DFT results

formula & symmetry & functional & γ$_{surf}$ [J m-2] \\
\hline
Pd$_{3}$Rh$_{4}$Fe$_{9}$(100) surface & No. 221 & r²SCAN & 2.0 \\
rhombohedral Al$_{4}$C$_{3}$(0001) surface & - & r²SCAN+rVV10 & 1.4 \\